Simulation summary

Compound & Case & Theory & Remark & Result \\
\hline
clean W(110) surface & reaction HfCp(NMe2)3 → C11H22HfN3* + H* (by C-H scission; HfCp(NMe2)3 = (cyclopentadienyl)tris(dimethylamido)hafnium) at a full inhibitor layer of trimethylamine (bound by NMe3 → C3H8N* + ½ H2; 3.4 per nm²), less one molecule per cell,, 1.48 nm² cell & r²SCAN+rVV10 & - & C–H distance of the forming or breaking bond in the activated complex 1.49 Å; H–W distance of the forming or breaking bond in the activated complex 1.89 Å; C–W distance of the forming or breaking bond in the activated complex 2.35 Å \\
bare Cu(111) & reaction Hf(NMe2)4 → C8H23HfN4* + H* (by C-H scission; Hf(NMe2)4 = tetrakis(dimethylamido)hafnium) at a full inhibitor layer of pivalic acid (bound by tBuCOOH → C5H9O2* + ½ H2; 3.4 per nm²), 1.48 nm² cell & r²SCAN+rVV10 & the inhibitors move aside, over an unknown barrier & C–H distance of the forming or breaking bond in the activated complex 1.83 Å; H–Cu distance of the forming or breaking bond in the activated complex 1.81 Å; C–Cu distance of the forming or breaking bond in the activated complex 2.91 Å \\
clean Ru(0001) surface & reaction Hf(MeCp)2Me(OMe) → C14H19HfO* + H* (by C-H scission; Hf(MeCp)2Me(OMe) = methoxo(methyl)bis(methylcyclopentadienyl)hafnium) at a full inhibitor layer of acetic acid (bound by AcOH → C2H3O2* + ½ H2; 7.6 per nm²), less one molecule per cell,, 1.57 nm² cell & r²SCAN+rVV10 & - & C–H distance of the forming or breaking bond in the activated complex 1.90 Å; H–Ru distance of the forming or breaking bond in the activated complex 1.86 Å; C–Ru distance of the forming or breaking bond in the activated complex 3.38 Å \\